Q: What does MACE-MPA-0 (machine-learned potential) give for AlCuIr in Imma, No. 74?
A: The volume is 14.5 Å³ per atom.

Q: What does HSE give for Hg2InLiS2Se2 in P-4, No. 81 (+2% biaxial strain in the (001) plane)?
A: The calculated smallest direct gap is 1.471 eV.

Q: What does SevenNet-0+D3(BJ) (machine-learned potential) give for Rb2Sb2Sn in Ibam, No. 72?
A: The lowest optical phonon at the zone centre (negative if imaginary) is 36.17 cm⁻¹.

Task: estimate the DFT-LDA result for Sr2HfSnO6 in P4/mmm (remark: doubtful: it includes the strain energy of another functional's geometry).
Answer: formation energy -3.20 eV per atom

Q: What does r²SCAN give for As2Ca3Hg3Sb in P-62m, No. 189?
A: The formation energy is -0.70 eV per atom.

Q: What does AM05 give for CuHg6 in R-3m, No. 166?
A: The volume is 21.9 Å³ per atom.

Q: What does PBE0 give for ClEuH in P4/nmm, No. 129 (+0.5% uniaxial strain along [110])?
A: The largest spin moment on one atom is 6.815 μB.

Task: estimate the r²SCAN result for Ag6Al2IrNi3 in P3m1, No. 156.
Answer: formation energy 0.15 eV per atom